Computed values

## monoclinic CdHg₅Se₂Te₄ in C2
HSE06 results
remark: doubtful: it includes the strain energy of another functional's geometry
ΔE_mix vs. I4̄m2 Hg₃SeTe₂ and I4̄m2 Cd₃SeTe₂: 1.400 meV per atom